DFT results

crystal; symmetry; functional; DOS within ~0.2 eV of EF [states/eV per atom]
hexagonal NbSSe; P6₃mc; PW91; 0.910